{"compound": "In3BAs4", "space_group": "Pmm2", "method": "DFT-HSE06", "calculated smallest direct gap [eV]": 0.438}